Mn2IrCo2AuAl2 (Imma) | SevenNet-l3i5 (machine-learned potential) (remark: doubtful: it relaxed to a cell whose proportions differ from the given one's by over 8%) | K0: 180 GPa